We ran PBEsol (partly with r2SCAN force constants) + T-matrix and Boltzmann transport on W on In's site in ZnInGaO4 in R3m (ordered model, charge +2, 1 unpaired electron, no free-carrier scattering, 1e20 defects/cm³, averaged over directions) (remark: the same calculation in r2SCAN missed its lab check on dopants that give free carriers; the defect's scattering is probably a little low; leaves out scattering by the defect's spin or reorientation; the change in the bonds probably reaches beyond the atoms calculated; the real, disordered material conducts heat much less well; sensitive to a small gap between the defect's levels) and found that its 300 K lattice thermal conductivity with phonon MFPs boundary-limited to 20 nm is 4.46 W/m·K, its 300 K lattice thermal conductivity with phonon MFPs boundary-limited to 100 nm is 7.13 W/m·K and its 300 K lattice thermal conductivity with phonon MFPs boundary-limited to 1000 nm is 11.4 W/m·K.
When interstitial Si in β-Ga2O3 in C2/m (charge +4, no free-carrier scattering, 1e20 defects/cm³, averaged over directions) is calculated with r2SCAN + T-matrix and Boltzmann transport (remark: this method missed its lab check on dopants that give free carriers; the defect's scattering is probably a little low; rough, as a distortion around the defect is nearly unstable), the lattice thermal conductivity at 300 K with defect scattering from force-constant changes only (defect mass neglected) is 9.38 W/m·K.